Calculated properties

With DFT-PBEsol, we obtain for the (01-13) surface of Co3Ir2Zn2Ga4 (P-3m1) (no spin) an electron work function of 4.90 eV.
Calculations on Ta<sub>3</sub>C<sub>2</sub>(10-13) surface (P-3m1) with DFT-r2SCAN yield an electron work function of 3.84 eV.
Calculations on orthorhombic palladium monosilicide(111) surface with DFT-r2SCAN yield an electron work function of 4.79 eV.
Calculations on the (001) surface of V2AlB8 (C2/m) with DFT-r2SCAN yield an electron work function of 4.90 eV.
With DFT-r2SCAN, we obtain for Ti<sub>3</sub>Si<sub>2</sub>(310) surface (P4/mbm) an electron work function of 4.06 eV.
Calculations on LaPt<sub>3</sub>Se<sub>4</sub>(211) surface (Pm-3n) with DFT (LDA) yield an electron work function of 4.82 eV.
With DFT-r2SCAN, we obtain for Gd<sub>2</sub>RhAg(103) surface (P4/mmm) an electron work function of 3.12 eV.
With DFT-r2SCAN, we obtain for CrPt<sub>2</sub>(001) surface (I4/mmm) an electron work function of 5.03 eV.
Calculations on Ti<sub>3</sub>Ru<sub>2</sub>Pb<sub>2</sub>(001) surface (I4/mmm) with DFT-r2SCAN yield an electron work function of 4.50 eV.
With r²SCAN+rVV10, we obtain for NiSi<sub>3</sub>(113) surface (P2<sub>1</sub>/m) (no spin) an electron work function of 4.82 eV.
Calculations on Ca<sub>4</sub>SiS<sub>2</sub>(023) surface (Cmcm) with DFT-r2SCAN yield an electron work function of 2.82 eV.
With r²SCAN+rVV10, we obtain for the (001) surface of MnTh2N3 (Immm) an electron work function of 2.57 eV.
Calculations on the (110) surface of WCo2Rh (Cmcm) with DFT-r2SCAN yield an electron work function of 4.81 eV.
With DFT-r2SCAN, we obtain for Rh<sub>2</sub>ZnGa(111) surface (Fm-3m) an electron work function of 4.48 eV.
With DFT-r2SCAN, we obtain for Ta<sub>2</sub>CP(10-10) surface (P6<sub>3</sub>/mmc) an electron work function of 4.27 eV.
With DFT-PBEsol, we obtain for ordered CuSe<sub>0.5</sub>S<sub>0.5</sub>(100) surface (I-42d) an electron work function of 5.65 eV.
With r²SCAN+rVV10, we obtain for CsY<sub>2</sub>Te<sub>3</sub>(0001) surface (P-3m1) an electron work function of 1.72 eV.
With DFT-r2SCAN, we obtain for NdOsB<sub>4</sub>(110) surface (Pbam) an electron work function of 3.32 eV.
Calculations on NbNi<sub>5</sub>Zn<sub>2</sub>Sb<sub>2</sub>(001) surface (I4/mmm) with DFT-r2SCAN yield an electron work function of 3.92 eV.
Calculations on Mo<sub>4</sub>C<sub>3</sub>(0001) surface (P6<sub>3</sub>/mmc) with DFT-r2SCAN yield an electron work function of 4.72 eV.
With DFT-PBEsol, we obtain for the (100) surface of PaAs (Fm-3m) an electron work function of 3.29 eV.
Calculations on Nb<sub>2</sub>N<sub>3</sub>(001) surface (Immm) with DFT-r2SCAN yield an electron work function of 4.08 eV.
Calculations on TiNbAl<sub>2</sub>(112) surface (I4/mmm) with DFT-r2SCAN yield an electron work function of 4.51 eV.
Calculations on SrCoAl<sub>4</sub>(001) surface (Pmma) (no spin) with DFT-r2SCAN yield an electron work function of 2.40 eV.